First-principles data

[GGA-PBEsol] SiO2(101) (α-cristobalite, 4.9 single silanols/nm²), band of the O-H stretch of weakly hydrogen-bonded OH bonded to Si (2 modes per cell) at the reacting site before the step O-HfCl3* + MeNH2 → O-HfCl2(NHMe)* + HCl (earlier: HfCl4 binds at O-H and loses Cl as HCl), cell area 1.6 nm² (remark: not checked against measurements): infrared intensity (per cell, field normal to the surface) = 140 km/mol